First-principles data

r²SCAN-D4//rev-vdW-DF2 run on solid Cr(C10H16Si)(CO)3 (C10H16Si has SMILES Cc1ccc([Si](C)(C)C)cc1), P21/c phase, molecular solid, 4 formula units in each primitive cell (remark: the same calculation in rev-vdW-DF2 missed its lab check on differences between like compounds) finished: static sublimation energy (no vibrations) = 112.7 kJ/mol, sublimation enthalpy at 298 K (estimated as the static energy minus 2RT) = 107.8 kJ/mol, D4 dispersion part of the static sublimation energy = 65.2 kJ/mol